Calculated properties

layered hexagonal (held flat) AlN with Zn on 8.33% of the cation sites and Zr on 8.33% of the cation sites, clamped to the wurtzite phase's (0001) plane at +2% biaxial strain, one quasi-random Al40Zn4Zr4N48 cell by r2SCAN+rVV10 -> cell volume per cation 19.99 Å^3, lattice constant ratio (c/a) 1.373, mean in-plane stress (tensile positive) -15.7 GPa
outward N diffusion at the Si-terminated h-MoSi2(10-11) surface, 5.6 N/nm² adlayer (4/cell), weakest-bound atom, 2.15–4.3 Å deep → subsurface ≤ 2.15 Å deep, most stable site of each range, rest on the surface by BEEF-vdW on rescaled rev-vdW-DF2 geometries (remark: not checked against measurements; the layer reconstructs the surface, and other reconstructions may be lower; a lower route may have been missed) -> E_a (overall, without ZPE) 0.64 eV
surface reaction CH3OH(ads) + O(ads) → CH3O(ads) + OH(ads) on Mo(110) bearing 6.2 preadsorbed O per nm², lateral cell area: 1.12 nm² by rev-vdW-DF2 -> length of the breaking O-H bond in the transition state 1.18 angstrom, H–O distance in the transition state, forming bond 1.22 angstrom, rigid-slab imaginary frequency at the first-order saddle point, given as a positive number 725 cm⁻¹, transition-state net Bader charge of the adsorbate -1.06 e, ΔZPE‡ (forward) -0.14 eV
the gas-phase abstraction MoH2Cp2 + F → MoHCp2 + HF by transition-state theory with Eckart tunneling on ωB97M-V//ωB97X-D3(BJ) (remark: not checked against measurements; in ωB97M-V at 300 °C it's limited by collisions, so only an upper bound; overstated, as the saddle lies below the reactants) -> log10 k_HPL at 100 °C (k in cm³/molecule/s) -9.3, log10 k_HPL at 200 °C (k in cm³/molecule/s) -9.2, log10 k_HPL at 300 °C (k in cm³/molecule/s) -9.2, log10 k_HPL at 400 °C (k in cm³/molecule/s) -9.1
gas-phase ion-pair formation e⁻ + BCl2(OtBu) → BCl2⁻ + OtBu⁺ (rearranged) + e⁻ by CCSD(T)//ωB97X-D3(BJ) (remark: not checked against measurements) -> E_th (thermochemical, 0 K) 10.37 eV
gaseous SiMe3(hfac), name: (hexafluoroacetylacetonato)trimethylsilane by ωB97X-D3(BJ) -> Si Hirshfeld charge 0.45 e, Hirshfeld charge per methyl ligand -0.08 e, Hirshfeld charge on the hexafluoroacetylacetonate (hfac) ligand -0.22 e
a-InGaO (In:Ga = 1:5), mean spectrum of 8 random O atoms, pristine, quenched model 7, 1 eV broadening, energies calibrated against the measured ZnO peak by LAK with a full core hole on r2SCAN geometries (remark: not checked against measurements; a learned potential made the glass) -> O K-edge peak absorption cross section (single peak) 0.99 Mb
an adatom of Au on free-standing monolayer WSe2 (2H) under 2% biaxial tension by r2SCAN+rVV10 with spin–orbit coupling (remark: such values missed their lab check) -> (0/+) CTL above the VBM -0.15 eV, (0/+) CTL below the CBM 1.32 eV, (+1/0) charge transition level relative to the vacuum level -5.32 eV, (-/0) CTL above the VBM 1.16 eV, (-/0) CTL below the CBM 0.00 eV, (0/-1) charge transition level relative to the vacuum level -4.01 eV
amorphous In-Ga-Zn oxide (In:Ga:Zn = 1:1:4), O atom (bonded to 2 In and 2 Zn; 3.31 Å from the defect) at an O vacancy holding two H (charge +2; as one H on metal and a hydroxyl; the missing O was bonded to 2 In and 2 Zn; nearest metals In at 1.9 Å, Zn at 2.1 Å, Zn at 2.2 Å, Ga at 3.1 Å and In at 3.2 Å) by r2SCAN (remark: not checked against measurements; a learned potential made the glass; without the cell's charged background, about 0.2 eV higher per unit of positive charge; with the core hole its sign may differ) -> initial-state O 1s core-level shift (CLS) from the mean O binding energy in the defect-free film 0.41 eV, initial-state O 1s core-level shift (CLS) from the same atom's binding energy in the pristine structure 0.29 eV
amorphous oxide with a metal composition of In:Ga:Zn = 1:2:1, Zn atom (with a share of the trapped electrons; neighbours O at 1.94, 2.09 and 2.33 Å; nearest metal Ga at 2.49 Å; 1.63 Å from the defect) at an O vacancy (charge 0; the missing O was bonded to 2 Ga and 1 Zn; nearest metals Zn at 1.6 Å, Ga at 1.7 Å, Ga at 2.3 Å, Ga at 2.8 Å and Zn at 3.7 Å) by r2SCAN (remark: such values missed their lab check; a learned potential made the glass; the sign means little, as η is near 1) -> ⁶⁷Zn quadrupole coupling constant (C_Q) -27.9 MHz, quadrupolar asymmetry parameter η_Q 0.94
reaction SiHCl3* → SiHCl2* + Cl* on Si-terminated Mo3Si(110) precovered with 8.9 Cl per nm², lateral cell area: 1.35 nm² by harmonic transition-state theory on RPBE//rev-vdW-DF2 (remark: the saddle has no imaginary mode on a rigid slab; the surface itself rearranges; the layer rearranges into a higher form than its reference, and a lower one may exist; DFT didn't follow the whole path; the saddle is mainly another motion than the bond's breaking; the reactant is unbound in this method, so this means little) -> log10(k_1/s⁻¹), forward step, T = 200 °C -41.1, log10(k_1/s⁻¹), forward step, T = 300 °C -32.1, log10(k_1/s⁻¹), forward step, T = 400 °C -25.8
monoclinic ZrO2, F_i–F_O, charge +1, spin 1/2, on the O site with 3 Zr at a mean 2.09 Å, about C1 symmetry, nucleus: Zr with 7 O at 2.06 to 2.32 Å and 1 F at 2.18 Å, 2.24 Å from the atom with the most spin by r2SCAN on HSE06 geometries (remark: the isotropic part lacks core polarization; in a test radical the isotropic part was over 25% off the all-electron value) -> anisotropic component (A∥ − A_iso)/2 of the ⁹¹Zr hyperfine tensor -1.37 MHz
amorphous oxide with a metal composition of In:Ga:Zn = 5:1:6, Zn atom (bonded to 4 O; to 5 O without the defect; 3.73 Å from the defect) at interstitial H (charge +1; as a hydroxyl; nearest metals In at 2.6 Å, In at 2.7 Å, In at 2.7 Å, Zn at 2.9 Å and Ga at 2.9 Å) by r2SCAN (remark: such values missed their lab check; a learned potential made the glass; includes a lasting rearrangement of the glass) -> ⁶⁷Zn quadrupole coupling constant (C_Q) 24.1 MHz, quadrupolar asymmetry parameter η_Q 0.69
a-InGaO (In:Ga = 1:2), Ga atom (bonded to 4 O; 2.48 Å from the defect) at interstitial H (charge -1; as a hydroxyl; nearest metals Ga at 2.4 Å, Ga at 2.5 Å, Ga at 2.8 Å, In at 2.9 Å and In at 3.2 Å) by LAK on r2SCAN geometries (remark: such values missed their lab check; a learned potential made the glass; metals trap two of the electrons, and in HSE06 such forms are almost never as stable as charge +1; includes a lasting rearrangement of the glass; the sign means little, as η is near 1) -> NQCC C_Q for Ga-71 -14.7 MHz
Ge(100)-(2×1)-H with singly H-terminated dimer atoms, reaction Ge-H* + Ti(NMe2)4 → Ge-Ti(NMe2)3* + HNMe2 (ligand exchange on a hydrogen-ended surface), lateral cell area of 1.28 nm² by HSE06-D3(BJ)//r2SCAN+rVV10 (remark: not checked against measurements; a lower path may exist) -> activation energy from the adsorbed state 0.34 eV, TS energy vs. separated reactants -0.46 eV, barrier for the back reaction of the adsorbed products 0.44 eV, overall energy barrier including desorption (largest rise from any state to a later one) 0.34 eV
interstitial hydrogen in amorphous indium–gallium–tin–zinc oxide, In:Ga:Sn:Zn = 2:1:1:2, E_F at CBM, ½H2 as reference state, 145-atom structure no. 2 by HSE06 (relaxed in HSE06) (remark: a learned potential made the glass; the activation energy is too high, to judge by measurements on In-Ga-Zn oxides) -> formation plus migration energy for long-range diffusion, from the lowest-energy site, charge state +1 0.27 eV
S-doped In2O3 (Ia-3, 4.17% of O sites substituted, 1.9×10²¹ cm⁻³), periodic dopants in the neutral charge state, lattice vectors of the r2SCAN-relaxed undoped host, spin-orbit effects omitted by LAK on r2SCAN geometries (remark: not checked against measurements) -> computed average position of the impurity-derived gap band with respect to the valence band top 0.25 eV, computed minimum energy E_min of the impurity-derived gap states (vs. VBM) 0.10 eV, computed upper edge of the in-gap impurity band relative to the VBM 0.42 eV, occupancy of the in-gap impurity band 100 %, dopant (S) contribution to the in-gap defect band 23 %, weight of the in-gap impurity band on the neighbors of S 7 %
zinc-blende InP, O_P–O_P, charge +2, C2v symmetry, local vibrational mode: the 6th highest of 6, shared by the defect's O and O, in a phonon gap by r2SCAN (remark: its lab check passed, but had no case like this; the structure may be metastable in r2SCAN) -> harmonic isotopic frequency shift on replacing ¹⁶O with ¹⁸O at both O sites of the defect -8.7 cm⁻¹
Ir (Fm-3m), cleavage through a sheet of Pd on Ir sites in the (111) plane, 3.91 Pd per nm² or 1 per 4 primitive cells of the plane, neutral cell, cut between atomic planes 2.22 Å apart by r2SCAN+rVV10 on r2SCAN geometries (remark: not checked against measurements) -> relaxed work of separation W_sep (both surfaces combined) 5.54 J/m2
C on O's site with added H near the interface of amorphous Al2O3 on β-Ga2O3(-201), distance into β-Ga2O3 from interface 1: 0.8 Å by TASK (remark: one site in one model; a metastable level in HSE06; the passivant doesn't stay bonded at the defect; the same calculation in HSE06 missed its lab check) -> ε(+2/+1) − E_VBM(β-Ga2O3) 0.70 eV, ε(+1/0) − E_VBM(β-Ga2O3) 1.86 eV
CH3CHI on Ru(0001) with 1.3 DMBD nm⁻² preadsorbed, 1.59 nm² cell, dmbd: 2,3-dimethylbutadiene by r2SCAN+rVV10//rev-vdW-DF2 (remark: the same calculation in rev-vdW-DF2 missed its lab check on clean surfaces; the clean surface's cell may differ in width) -> change in adsorbate binding energy from the clean surface (positive = weakened, negative = strengthened) 0.17 eV
gas-phase dissociation HfCl4(NCMe)⁻ (rearranged) → HfCl3(NCMe)⁻ + Cl, NCMe: acetonitrile by ωB97M-V//ωB97X-D3(BJ) (remark: not checked against measurements; the ion may have a lower form) -> dissociation energy D_0 3.19 eV
B1-phase GaN with Ca occupying 25% and Sn occupying 25% of cation sites, fully relaxed, single Ga24Ca12Sn12N48 SQS by r2SCAN+rVV10 -> cell volume per cation 23.33 Å^3
Al(CH3)2Cl* → Al(CH3)2* + Cl* step on Al/Ni-terminated NiAl(110) carrying 1.2 preadsorbed 1,4-diisopropyl-1,4-diazabutadiene (iPr-dad) ligands per nm², 1.64 nm² cell, iPr-dad: 1,4-diisopropyl-1,4-diazabutadiene by RPBE//rev-vdW-DF2 (remark: the saddle has no imaginary mode on a rigid slab; the reactant is unbound in this method, so this means little) -> forward activation barrier from the adsorbed reactant 0.19 eV